First-principles data

According to r²SCAN, S substitution for Cu at the (112)[1-10] symmetric tilt GB in CuAl2 (θ phase) (replacing Cu at the most compressed boundary site, coverage of one solute atom per 0.83 nm²) (remark: not checked against measurements; the solute relaxes over 1 Å off that site) has a segregation energy from a substitutional site in bulk CuAl2 (negative if bound) of 0.06 eV.